Computed values

1. Mg$_{12}$RhIn$_{3}$ (P4/mmm), Tl$_\text{In}$ (site 2 of 2), 1-in-6 replacement: HSE06 hybrid DFT substitution energy 0.13 eV
2. ZrNbNiSi$_{2}$(100) surface (C2/m), thickness t = 8.7 Å: GGA-PBEsol calculated band gap 0.00 eV
3. AlGa (Amm2), Si substituting for Al (next to 8 Al and 2 Ga), 1 in 15: r2SCAN meta-GGA density of states within about 0.4 eV of the Fermi level 0.357 states/eV per atom
4. Mg3Y3Au2Ag (P-62m): HSEsol+SOC calculated band gap 0.00 eV
5. NbW$_{2}$Ta (Immm): DFT-LDA density of states within about 0.4 eV of the Fermi level 0.750 states/eV per atom
6. Bi$_{2}$O$_{2}$Se (bismuth oxyselenide) (C2/c), (001) facet, thickness t = 5.7 Å: HISS electron affinity 3.78 eV
7. CsAsH(010) surface (C2/m), thickness t = 5.6 Å: r2SCAN+D3(BJ)+SOC (remark: doubtful: it includes the strain energy of another functional's geometry) surface energy 0.33 J/m²
8. MnPt$_{5}$ (C2/m), Pt$_\text{Mn}$[0], 36-atom supercell, Mn-rich conditions: r2SCAN meta-GGA formation energy 2.11 eV
9. RuPt$_{2}$(001) surface (I4/mmm), thickness t = 17.5 Å: rev-vdW-DF2 density of states within about 0.2 eV of the Fermi level 1.360 states/eV per atom
10. Ba$_{2}$ZnSi$_{3}$ (Fmmm), Al$_\text{Zn}$, 1-in-4 replacement: r2SCAN meta-GGA density of states within about 0.4 eV of the Fermi level 0.400 states/eV per atom
11. In$_{3}$AlP$_{2}$Sb$_{2}$ (Cmm2), Sb$_\text{Al}$[0], 32 atoms per supercell: HSE06 hybrid DFT mean outward shift of the defect site's first shell of neighbours 0.232 Å, largest shift of a host atom 0.433 Å
12. CaPtPdGa$_{2}$(100) surface (P4/nmm), thickness t = 8.2 Å: HSE06 hybrid DFT work function 3.66 eV
13. Cd$_{2}$HgO$_{3}$(010) surface (Imm2), thickness t = 16.2 Å: r2SCAN meta-GGA ionization potential 5.75 eV
14. TiV2C2, (11-20) film, about 7 Å thick (on the ordered crystal's own axes), with Mo for the outermost Ti: r2SCAN meta-GGA calculated band gap 0.00 eV
15. CsAsS3 (Immm): GGA-PBEsol elastic Debye temperature 120.4 K
16. Na2CdGeSe4 (I-4), Ga substituting for Ge, 1 in 4: DFT-LDA (remark: doubtful: it includes the strain energy of another functional's geometry) substitution energy 0.33 eV